Formula	Symmetry	System	Method	Remark	ΔE_f [eV]
Pb2TeO5	P-1	neutral Te-on-Pb antisite (site 2 of 2), 32-atom cell, from the pure elements	LAK	doubtful: it includes the strain energy of another functional's geometry	0.6
YCu2As2	P-3m1	neutral As vacancy, 30-atom cell, from the pure elements	DFT-PBEsol	-	2.4
rhombohedral Sc2TiVO6	R3	neutral Sc vacancy defect (Va_Sc) (site 2 of 2), 40-atom simulation cell, with respect to the elemental phases	DFT-r2SCAN	not the ground state	5.4
cubic Zn7Al	Fm-3m	neutral Zn vacancy defect (Vac_Zn) (next to 12 Zn), Al-rich case, periodic cell with 32 atoms	DFT-HSE06	doubtful: it includes the strain energy of another functional's geometry	0.3